Ta2AlC MAX phase (P63/mmc) by r2SCAN meta-GGA -> Vzz(Ta) 12.3 ×10²¹ V/m², asymmetry parameter η of the Ta EFG tensor 0.00, magnitude of e²qQ/h at the Ta site 940 MHz, frequency of the uppermost Ta NQR line 202 MHz, Vzz(Al) -3.91 ×10²¹ V/m², asymmetry parameter η of the Al EFG tensor 0.00
Ag2Ca2Si (C2/c) by r2SCAN meta-GGA -> Vzz(Si) -0.81 ×10²¹ V/m², asymmetry parameter η of the Si EFG tensor 0.09
Al2Pd8S (C2/m) by r2SCAN meta-GGA -> Vzz(Al) 0.90 ×10²¹ V/m², asymmetry parameter η of the Al EFG tensor 0.17, magnitude of e²qQ/h at the Al site 3.20 MHz, frequency of the uppermost Al NQR line 0.955 MHz, Vzz(S) -0.97 ×10²¹ V/m², asymmetry parameter η of the S EFG tensor 0.27
SnIn3Ir (C2/m) by r2SCAN meta-GGA -> Vzz(Sn) 16.2 ×10²¹ V/m², asymmetry parameter η of the Sn EFG tensor 0.18
AlGaAg6 (R-3) by r2SCAN meta-GGA -> Vzz(Al) 2.72 ×10²¹ V/m², asymmetry parameter η of the Al EFG tensor 0.00, magnitude of e²qQ/h at the Al site 9.62 MHz, frequency of the uppermost Al NQR line 2.89 MHz
RhNiCaO4 (C2/c) by r2SCAN+U -> Vzz(Ca) 5.18 ×10²¹ V/m², asymmetry parameter η of the Ca EFG tensor 0.11, magnitude of e²qQ/h at the Ca site 5.11 MHz, frequency of the uppermost Ca NQR line 1.09 MHz, Vzz(Ni) 6.16 ×10²¹ V/m², asymmetry parameter η of the Ni EFG tensor 0.74
Ba4SiAt4 (C2/m) by r2SCAN+rVV10 -> Vzz(Si) 0.65 ×10²¹ V/m², asymmetry parameter η of the Si EFG tensor 0.14
Ga6Sc5Y (Immm) by r2SCAN meta-GGA -> Vzz(Y) 0.81 ×10²¹ V/m², asymmetry parameter η of the Y EFG tensor 0.76
Ga2Cu2IrNiTi2 (P-4m2) by r2SCAN meta-GGA -> Vzz(Ti) -1.58 ×10²¹ V/m², asymmetry parameter η of the Ti EFG tensor 0.97, magnitude of e²qQ/h at the Ti site 9.45 MHz, frequency of the uppermost Ti NQR line 1.82 MHz, Vzz(Ni) -0.15 ×10²¹ V/m², asymmetry parameter η of the Ni EFG tensor 0.00
C5H5BF3NO (P-1) by r2SCAN+rVV10 -> Vzz(B) 0.38 ×10²¹ V/m², asymmetry parameter η of the B EFG tensor 0.25, magnitude of e²qQ/h at the B site 0.372 MHz, frequency of the uppermost B NQR line 0.188 MHz, Vzz(O) 11.8 ×10²¹ V/m², asymmetry parameter η of the O EFG tensor 0.68
WAgCsS4 (P21/m) by r2SCAN+rVV10 -> Vzz(Cs) -0.85 ×10²¹ V/m², asymmetry parameter η of the Cs EFG tensor 0.25, magnitude of e²qQ/h at the Cs site 0.071 MHz, frequency of the uppermost Cs NQR line 0.015 MHz, Vzz(Ag) -6.44 ×10²¹ V/m², asymmetry parameter η of the Ag EFG tensor 0.01
AuGdEuTe3 (P21/m) by r2SCAN+rVV10 -> Vzz(Eu) -5.69 ×10²¹ V/m², asymmetry parameter η of the Eu EFG tensor 0.76, magnitude of e²qQ/h at the Eu site 124 MHz, frequency of the uppermost Eu NQR line 34.2 MHz, Vzz(Gd) 2.94 ×10²¹ V/m², asymmetry parameter η of the Gd EFG tensor 0.99